According to BEEF-vdW on rescaled rev-vdW-DF2 geometries, Sn substituting for one Ti atom at a depth of 4.0 Å in Al-terminated Al<sub>3</sub>Ti(110) (Sn relaxes off the site) (remark: the same calculation in rev-vdW-DF2 missed its lab check on pure metals) has a substitutional defect formation energy with chemical potentials from solid α-Sn and solid Ti of 2.48 eV. At the rev-vdW-DF2//r²SCAN+rVV10 level, the removal of one surface atom as AlCl(g) on Cl adsorbed on clean Al(111), coverage 1.2 nm⁻² (0.83 nm² cell) (remark: not checked against measurements; an upper bound) shows a removal energy at the easiest site found, with any ligands taken from the surface of 2.16 eV. At the HISS level, an O vacancy with added N near the interface of amorphous SiO2 on amorphous InGaZnO4 (model 2) (2.3 Å into the amorphous InGaZnO4 from interface 1) (remark: one site in one model; includes a wider rearrangement of the stack; the same calculation in HSE06 missed its lab check) shows a +2/+1 CTL referenced to the VBM of amorphous InGaZnO<sub>4</sub> of 1.97 eV. According to RPBE, H2 adsorbed on bare Mo(110) (coverage 0.89 per nm², intact) (remark: at best metastable, as a reacted form is lower in r2SCAN+rVV10) has a length of the shortest adsorbate-to-surface H-Mo bond of 1.92 angstrom. At the rev-vdW-DF2 level, Br loss from SiHBr<sub>2</sub>* to give SiHBr* and Br* on the Si-terminated (210) facet of TiSi (axis convention b < c < a) (remark: not checked against measurements) shows a Δ<sub>r</sub>E for separately adsorbed species of -0.11 eV. According to ωB97M-V//ωB97X-D3(BJ), the gas-phase dissociative ionization e⁻ + GeMe3(dmae) → GeMe2(dmae)⁺ + CH3 + 2 e⁻ (dmae: 2-dimethylaminoethoxo) (remark: not checked against measurements) has a thermodynamic threshold energy at 0 K of 7.78 eV. According to DFT-HSE06, a Ge dangling bond (backed by two Ge and one O) with B in place of the Ge near the interface of Al2O3 on Ge(001) (0.8 Å into the Ge from interface 1, the upper (001) face of Ge against Al2O3) (remark: one site in one model; the defect moves or rebonds away from this site) has a spin-only total magnetic moment of the supercell, charge state -1 of 1 Bohr magnetons, a B–O bond length, the shortest bond of the B atom, in charge state -1 of 1.281 angstrom, a q<sub>IAO</sub>(B), charge state -1 of 0.09 e and a Hirshfeld spin population of the most spin-polarized atom, Ge, charge state -1 of 0.43 Bohr magnetons. According to r²SCAN with semicore states, an O atom (bonded to 4 In at 2.08 to 2.65 Å) in amorphous oxide of In and Ga in the atomic ratio 3:1 (defect-free, quenched sample 1) (remark: such values missed their lab check; a learned potential made the glass) has an electric quadrupole coupling constant C_Q of the O-17 nucleus of 2.86 MHz. At the DFT-HSE06 level, tetragonal (P42/nmc) ZrO2 with Y on 12.5% of the cation sites and Ta on 12.5% of the cation sites (stress-free, one quasi-random Zr24Y4Ta4O64 cell) (remark: not checked against measurements) shows a min(a<sub>pc</sub>, b<sub>pc</sub>, c<sub>pc</sub>) of 5.102 angstrom, an intermediate pseudo-cubic cell parameter of 5.116 angstrom and a longest cell edge in the pseudocubic setting of 5.198 angstrom. At the r²SCAN ΔSCF level, an O atom (neighbours Ga at 1.80 Å (which has 4 O), Zn at 1.96 Å (4 O), In at 2.16 Å (5 O); 2.72 Å from the defect) at interstitial H (charge -1; as H on metal; nearest metals Zn at 1.6 Å, Zn at 1.9 Å, Zn at 2.6 Å, Zn at 2.8 Å and Zn at 2.9 Å) in amorphous In-Ga-Zn oxide (In:Ga:Zn = 1:1:4) (remark: not checked against measurements; a learned potential made the glass; usually not the lowest form at this charge; includes a lasting rearrangement of the glass; without the cell's charged background, about 0.2 eV higher per unit of positive charge) shows an O 1s binding energy relative to the average for oxygen in the defect-free film of -0.16 eV. At the HSE06 on r²SCAN+rVV10 geometries level, layered hexagonal (held flat) AlN with Mg on 25% of the cation sites and Ta on 12.5% of the cation sites (clamped to the wurtzite phase's (0001) plane at +1% biaxial strain, one quasi-random Al30Mg12Ta6N48 cell) (remark: this method missed its lab check) shows a calculated E<sub>gap</sub> (counting any defect levels) of 1.6 eV. According to binary-encounter-Bethe (BEB) theory on Hartree-Fock orbitals with an ωB97M-V threshold, gaseous Mo(MeCp)(CO) (name: carbonyl(methylcyclopentadienyl)molybdenum) (remark: not checked against measurements; Hartree-Fock's electronic state may differ from DFT's; a ground state's spin is unsure) has an electron-impact TICS at 8 eV of 0.477 Å², an electron-impact TICS at 10 eV of 1.39 Å², an electron-impact TICS at 12 eV of 2.83 Å², an electron-impact TICS at 15 eV of 4.87 Å², an electron-impact TICS at 20 eV of 9.16 Å² and an electron-impact TICS at 30 eV of 15.6 Å². At the TASK level, an N dangling bond (backed by two Si) near the interface of Si3N4 on Si(001) (0.6 Å into the amorphous Si3N4 from interface 2) (remark: one site in one model; shallow levels aren't counted) shows a thermodynamically stable charge state across the entire band gap of Si of -1 e. According to rev-vdW-DF2, atomic C adsorbed on Si-terminated C54-TiSi2(111) precovered with 13.2 Si per nm² (1.36 nm² cell) (remark: this method missed its lab check on clean surfaces; the surface itself rearranges; the search may have missed a lower arrangement of the layer) has a shift in adsorption energy vs. the clean surface (positive if weaker) of -0.06 eV. At the r²SCAN+rVV10 level, In-doped rocksalt ZnO with In on 4.17% of cation sites and charge-compensating cation vacancies on 2.08% (stress-free, one quasi-random Zn45In2O48 cell) (remark: the same calculation in HSE06 missed its lab check) shows a calculated E<sub>gap</sub> (counting any defect levels) of 1.4 eV. At the r²SCAN-D4//ωB97X-D3(BJ) level, gaseous WH2F3⁻ (singlet, anion of: trifluorodihydridotungsten) (remark: a ground state's spin is unsure) shows an E<sub>el</sub>(S = 1) − E<sub>el</sub>(S = 0) of 0.11 eV.